DFT results

Within r2SCAN, a Zn atom (bonded to 4 O; 3.79 Å from the defect) at an O vacancy (charge 0; the missing O was bonded to 2 In and 1 Ga; nearest metals In at 1.7 Å, In at 1.8 Å, Ga at 2.2 Å, In at 3.6 Å and Zn at 3.8 Å) in amorphous In-Ga-Zn oxide (In:Ga:Zn = 10:1:1) (remark: such values missed their lab check; a learned potential made the glass; it may ionize in a larger cell) is found to have a ⁶⁷Zn C_Q of 30.4 MHz and an EFG tensor asymmetry of 0.28.
A Zn atom (bonded to 4 O; 3.64 Å from the defect) at an O vacancy holding one H (charge +1; as H on metal; the missing O was bonded to 3 In and 1 Zn; nearest metals Zn at 1.8 Å, In at 2.1 Å, In at 2.5 Å, In at 2.6 Å and Zn at 3.6 Å) in amorphous mixed oxide of indium, gallium and zinc in the atomic proportions 3:1:2 was studied in HSE06 on r2SCAN geometries (remark: such values missed their lab check; a learned potential made the glass), where its ⁶⁷Zn C_Q equals -31.7 MHz.
Within HSE06 on r2SCAN geometries, a Zn atom (bonded to 4 O at 1.94 to 2.12 Å) in amorphous mixed oxide of indium, gallium and zinc in the atomic proportions 5:1:6 (defect-free, melt-quenched sample 2) (remark: such values missed their lab check; a learned potential made the glass; the sign means little, as η is near 1) is found to have a ⁶⁷Zn C_Q of -28.4 MHz.
A Zn atom (bonded to 4 O; 3.79 Å from the defect) at an O vacancy (charge 0; the missing O was bonded to 1 Ga and 2 Zn; nearest metals Ga at 1.6 Å, Zn at 1.6 Å, Zn at 1.7 Å, Zn at 3.2 Å and Ga at 3.3 Å) in amorphous Ga-Zn oxide (Ga:Zn = 1:5) was studied in LAK on r2SCAN geometries (remark: such values missed their lab check; a learned potential made the glass), where its ⁶⁷Zn C_Q equals -6.2 MHz.